Ti2C (I41/amd), magnesium substituting for titanium, 1 in 16; vdW-DF3-opt1 (remark: doubtful: it includes the strain energy of another functional's geometry); substitution energy E_sub: 2.0 eV
Sr3CaHf4O12 (Pm), Sc substituting for Hf (site 2 of 2), 1 in 8; DFT (PBEsol); substitution energy E_sub: 2.9 eV
monoclinic NbInO4, aluminum substituting for indium, 1 in 4; MACE-MPA-0 (machine-learned potential); substitution energy E_sub: -2.8 eV
NiAs-type AlP, nitrogen substituting for phosphorus, 1 in 24; DFT (PBEsol) (remark: doubtful: two programs disagree under PBEsol); substitution energy E_sub: -0.1 eV
InSc4YN6 (P3m1), cadmium substituting for scandium (site 3 of 4), 1 in 12; r²SCAN+SOC; substitution energy E_sub: 6.3 eV
wurtzite-stannite ZnCu2SiSe4, indium substituting for zinc, 1 in 4; PET-OMat-S (machine-learned potential); substitution energy E_sub: 0.9 eV
Ga4P2AsSb (P2221), silicon substituting for arsenic, 1 in 4; r²SCAN+D3(BJ); substitution energy E_sub: 1.5 eV
InAl5N3As3 (Cm), P substituting for As (site 2 of 3), 1 in 9; AM05 (remark: doubtful: it includes the strain energy of another functional's geometry); substitution energy E_sub: -0.4 eV
AlCu4Sr2Ge3 (C222), palladium substituting for copper (site 3 of 3), 1 in 12; DFT (PBEsol); substitution energy E_sub: -1.1 eV
Ir3Sn7 (Im-3m), Ni substituting for Ir, 1 in 12; r²SCAN+rVV10; substitution energy E_sub: 1.3 eV
PtLa8Ge5 (I-4), antimony substituting for germanium (site 2 of 2), 1 in 10; PET-OMAD-S (machine-learned potential); substitution energy E_sub: -0.7 eV
Ga6P5As (P31m), silicon substituting for phosphorus (site 2 of 2), 1 in 15; DFT (r2SCAN) (remark: doubtful); substitution energy E_sub: 1.9 eV
L12 TaCo3 (Pm-3m), Al substituting for Ta, 1 in 8; DFT (r2SCAN); substitution energy E_sub: 0.4 eV
InAu5 (P4/mmm), nickel substituting for gold (next to 9 Au and 1 In), 1 in 20; hybrid DFT (HSE06); substitution energy E_sub: 0.6 eV
In2AlNP2 (P1), C substituting for N (next to 4 In), 1 in 4; DFT (PBEsol); substitution energy E_sub: 2.1 eV
HfTiAl4 (F-43m), Zn substituting for Al, 1 in 32; DFT (r2SCAN); substitution energy E_sub: -0.1 eV
Ta2PdS6 (C2/m), Ir substituting for Ta, 1 in 6; DFT-LDA (remark: doubtful: it includes the strain energy of another functional's geometry); substitution energy E_sub: 3.7 eV
ZnBa2Si2O7 (C2/c), chlorine substituting for oxygen (site 4 of 4), 1 in 14; DFT (r2SCAN); substitution energy E_sub: 4.9 eV
InSnSb (P3m1), Zn substituting for In, 1 in 9; r²SCAN+rVV10 (remark: doubtful: it includes the strain energy of another functional's geometry); substitution energy E_sub: 0.5 eV
MoWTaP3 (R3), vanadium substituting for tantalum, 1 in 4; hybrid DFT (HSE06); substitution energy E_sub: 0.0 eV
Ba2BiTaO6 (R-3), Pd substituting for Bi, 1 in 4; r²SCAN+rVV10 (remark: doubtful: it includes the strain energy of another functional's geometry); substitution energy E_sub: 2.3 eV
Bi4InAg3Sr2 (C222), palladium substituting for silver (4-fold site), 1 in 9; DFT (r2SCAN); substitution energy E_sub: -0.3 eV
IrHf2 (Fd-3m), niobium substituting for hafnium (6-fold site), 1 in 16; DFT (r2SCAN); substitution energy E_sub: 0.7 eV
TiZrHf2N4 (P3m1), oxygen substituting for nitrogen (next to 6 Hf), 1 in 16; DFT (r2SCAN); substitution energy E_sub: -1.6 eV
Cd5Hg3Se6Te2 (P1), Bi substituting for Te (next to 2 Cd and 2 Hg), 1 in 4; rVV10 (remark: doubtful: it includes the strain energy of another functional's geometry); substitution energy E_sub: 1.3 eV
X2-Y2SiO5 (C2/c), Pb substituting for Y (6-fold site), 1 in 8; DFT (r2SCAN); substitution energy E_sub: 8.1 eV
ZrS (P4/nmm), phosphorus substituting for sulfur, 1 in 16; r²SCAN+rVV10; substitution energy E_sub: 0.6 eV
ZrCl2I2 (P2/c), sulfur substituting for chlorine, 1 in 12; rVV10; substitution energy E_sub: 2.0 eV
InSiTe3 (P-31m), rhodium substituting for indium, 1 in 6; DFT-LDA (remark: doubtful: it includes the strain energy of another functional's geometry); substitution energy E_sub: -0.3 eV
GaCd2LiSe4 (I-4), lead substituting for lithium, 1 in 4; DFT (r2SCAN); substitution energy E_sub: 3.4 eV
ZrTi2Al5 (I4/mmm), Sn substituting for Al (next to 8 Al and 4 Zr), 1 in 25; r²SCAN+SOC; substitution energy E_sub: 0.7 eV
SnHfS2Te2 (Imma), bismuth substituting for tellurium, 1 in 8; rev-vdW-DF2; substitution energy E_sub: 0.7 eV